First-principles data

| crystal | space group | system | theory | anisotropic Eliashberg T_c (r2SCAN, with any spin-orbit correction) [K] |
|---|---|---|---|---|
| MoTc6C | R-3 | spin-orbit: if heavy | anisotropic Eliashberg theory in r²SCAN | 23.1 |